We ran r2SCAN meta-GGA on a Pt₄Si(001) slab (space group P4/nmm, tetragonal) and found that its surface energy is 1.84 J/m2.
We ran r2SCAN meta-GGA on LiBeAs (space group P4/nmm, tetragonal) and found that its lattice thermal conductivity in its best direction at 300 K by the Boltzmann equation in r2SCAN is 9.97 W/(m K), its free path beyond which half of the heat is carried at 300 K by the Boltzmann equation in r2SCAN is 17.8 nm, its mean lattice thermal conductivity with one isotope of each element at 300 K by the Boltzmann equation in r2SCAN is 8.21 W/(m K), its share of the heat-carrying phonons' scattering that is by four-phonon collisions at 300 K by the Boltzmann equation in r2SCAN is 9 %, its lattice thermal conductivity along a at 300 K by the Boltzmann equation in r2SCAN is 9.97 W/(m K) and its lattice thermal conductivity along b at 300 K by the Boltzmann equation in r2SCAN is 9.97 W/(m K).